Crystal; Space group; System; Method; Mean interatomic distance between tantalum and its 10 nearest neighbouring atoms [angstrom]
orthorhombic Ta2W2GeSi7; Imm2; m/n superlattice, m = 1, n = 1; DFT (r2SCAN); 2.662
TaAlAg2; Pccm; 2 + 2 superlattice; DFT (PBEsol); 2.860